Calculated properties

Crystal & Symmetry & Theory & Hole mass (along b) [m_e] & Hole mass (across that direction) [m_e] \\
\hline
Rb₅KH₆ & C2/m & r²SCAN+rVV10 & 1.2 & 1.1 \\